First-principles data

## YSc2InN4 (P-42m)
DFT-PBEsol results
V/N: 15 Å^3/atom

## iron monoboride (FeB) (P-6m2), (11-20) biaxial strain, ε = +1.5%
DFT-PBEsol results
density of electronic states g(E) within roughly 0.2 eV on either side of the Fermi level: 0.468 states/eV per atom
mean magnitude of the group velocity on the Fermi surface: 3.442 10⁵ m/s
energy relative to the unstrained structure: 6.821 meV/atom
average in-plane stress (σ_xx + σ_yy)/2 (tensile > 0): 9.055 GPa